With the RPA on a reaction (on r2SCAN's orbitals, with some energies from r2SCAN), we obtain for AlSiP3 (Pnma) (reaction: uptake_O2) (remark: from its rivals) an energy given off on taking up O2 by the RPA of 9.03 eV per molecule. Calculations on orthorhombic AlSiCN (Pmn2<sub>1</sub>) with r2SCAN meta-GGA yield a lattice thermal conductivity along a at 300 K by the Boltzmann equation in r2SCAN of 295.01 W/(m K), a lattice thermal conductivity along b at 300 K by the Boltzmann equation in r2SCAN of 242.13 W/(m K), a lattice thermal conductivity along c at 300 K by the Boltzmann equation in r2SCAN of 240.17 W/(m K), a free path beyond which half of the heat is carried at 300 K by the Boltzmann equation in r2SCAN of 461.0 nm, a mean lattice thermal conductivity with one isotope of each element at 300 K by the Boltzmann equation in r2SCAN of 265.88 W/(m K) and a share of the heat-carrying phonons' scattering that is by four-phonon collisions at 300 K by the Boltzmann equation in r2SCAN of 1.5 %.